[r2SCAN ΔSCF on r2SCAN+rVV10 geometries] TaN(100) (cubic, clean, distorted), surface Ta atom (bonded to 5 N, and to N of the adsorbate; 0.5 Å below the adsorbate-free surface's top heavy atom) beside reacted SiMe3(NHSiMe3) (split into C3H10NSi (on Ta) and C3H9Si (on Ta)), θ = 0.65 nm⁻² (remark: its lab check passed, but had no case like this; the thin slab distorts; the surface is metastable, as it has a lower form; the slab is probably too thin, so it may be 0.4 eV off; other products may be lower): ΔBE(Ta 4f7/2) vs. the substrate peak = 0.09 eV, Ta 4f7/2 CLS in the initial-state approximation, relative to the substrate peak = -0.01 eV, Ta 4f7/2 XPS shift due to final-state effects, measured from the substrate's own peak = 0.10 eV